The (001) facet of Cl4 K1 Tl1 in I41/a (15.1 Å thick layer) was studied in DFT (PBEsol), where its electron affinity equals 5.24 eV.